Q: What does r2SCAN+rVV10 give for ruthenium-99 Mössbauer spectra of Rb$_2$RuBr$_4$F$_2$ (C2/m, no. 12)?
A: The δ$_{IS}$ (Ru, rel. to Ru metal) is -0.35 mm/s, the signed quadrupole coupling constant (QCC) of Ru is 1.08 mm/s, the principal EFG component V$_{zz}$ at the Ru site is 13.9 ×10²¹ V/m² and the asymmetry parameter of the electric field gradient at Ru is 0.00.

Task: estimate the DFT-r2SCAN result for the 99Ru Mössbauer spectrum of Ru2RhAl3 (Cmmm).
Answer: δ$_{IS}$ (Ru, rel. to Ru metal) -0.42 mm/s, signed quadrupole coupling constant (QCC) of Ru -0.18 mm/s, principal EFG component V$_{zz}$ at the Ru site -2.28 ×10²¹ V/m² and asymmetry parameter of the electric field gradient at Ru 0.12

Task: estimate the r2SCAN+rVV10 result for the 99Ru Mössbauer spectrum of Ca2LaRu (Cmcm).
Answer: δ$_{IS}$ (Ru, rel. to Ru metal) 0.00 mm/s, signed quadrupole coupling constant (QCC) of Ru -0.69 mm/s, principal EFG component V$_{zz}$ at the Ru site -8.87 ×10²¹ V/m² and asymmetry parameter of the electric field gradient at Ru 0.73

Task: estimate the DFT-r2SCAN result for the 99Ru Mössbauer spectrum of VRu2Zn (Fm-3m).
Answer: δ$_{IS}$ (Ru, rel. to Ru metal) -0.21 mm/s and signed quadrupole coupling constant (QCC) of Ru 0.00 mm/s

Q: What does DFT-r2SCAN give for the 99Ru Mössbauer spectrum of Ca2RuInN (#123)?
A: The δ$_{IS}$ (Ru, rel. to Ru metal) is -0.14 mm/s, the signed quadrupole coupling constant (QCC) of Ru is -1.13 mm/s, the principal EFG component V$_{zz}$ at the Ru site is -14.6 ×10²¹ V/m² and the asymmetry parameter of the electric field gradient at Ru is 0.00.

Q: What does DFT-r2SCAN give for ruthenium-99 Mössbauer spectra of Cr$_2$RuPt$_9$ (P4/mmm, no. 123)?
A: The δ$_{IS}$ (Ru, rel. to Ru metal) is -0.44 mm/s.

Task: estimate the DFT-r2SCAN result for the 99Ru Mössbauer spectrum of YRuBN (P4/nmm).
Answer: δ$_{IS}$ (Ru, rel. to Ru metal) 0.05 mm/s, signed quadrupole coupling constant (QCC) of Ru 0.46 mm/s, principal EFG component V$_{zz}$ at the Ru site 5.92 ×10²¹ V/m² and asymmetry parameter of the electric field gradient at Ru 0.00

Task: estimate the DFT-r2SCAN result for the 99Ru Mössbauer spectrum of La8RuIrPt2 (P2/m).
Answer: δ$_{IS}$ (Ru, rel. to Ru metal) 0.41 mm/s, signed quadrupole coupling constant (QCC) of Ru 0.57 mm/s, principal EFG component V$_{zz}$ at the Ru site 7.30 ×10²¹ V/m² and asymmetry parameter of the electric field gradient at Ru 0.89

Q: What does DFT-r2SCAN give for ruthenium-99 Mössbauer spectra of BaRuAl$_4$ (Pmma, no. 51)?
A: The δ$_{IS}$ (Ru, rel. to Ru metal) is -0.22 mm/s, the signed quadrupole coupling constant (QCC) of Ru is 0.41 mm/s, the principal EFG component V$_{zz}$ at the Ru site is 5.30 ×10²¹ V/m² and the asymmetry parameter of the electric field gradient at Ru is 0.05.

Task: estimate the DFT-r2SCAN result for ruthenium-99 Mössbauer spectra of V$_2$RuIr (Amm2, no. 38).
Answer: δ$_{IS}$ (Ru, rel. to Ru metal) 0.02 mm/s, signed quadrupole coupling constant (QCC) of Ru -0.17 mm/s, principal EFG component V$_{zz}$ at the Ru site -2.22 ×10²¹ V/m² and asymmetry parameter of the electric field gradient at Ru 0.59

Q: What does DFT-r2SCAN give for the 99Ru Mössbauer spectrum of La6RuIrAu2 (P21/c)?
A: The δ$_{IS}$ (Ru, rel. to Ru metal) is 0.48 mm/s, the signed quadrupole coupling constant (QCC) of Ru is 0.25 mm/s, the principal EFG component V$_{zz}$ at the Ru site is 3.19 ×10²¹ V/m² and the asymmetry parameter of the electric field gradient at Ru is 0.59.

Task: estimate the DFT-r2SCAN result for ruthenium-99 Mössbauer spectra of Ti$_2$RuB$_2$ (P4/mbm, no. 127).
Answer: δ$_{IS}$ (Ru, rel. to Ru metal) 0.06 mm/s, signed quadrupole coupling constant (QCC) of Ru 0.88 mm/s, principal EFG component V$_{zz}$ at the Ru site 11.3 ×10²¹ V/m² and asymmetry parameter of the electric field gradient at Ru 0.00